HSEsol gives the ZrTi2Nb2N5 (110) surface [I4mm] (4.4 Å thick) a computed bandgap of 0.0 eV.
HSEsol+SOC gives the (110) surface of TiTaMoRh [F-43m] (11.1 Å film) a N(E) within ~0.2 eV of EF of 0.485 states/eV per atom.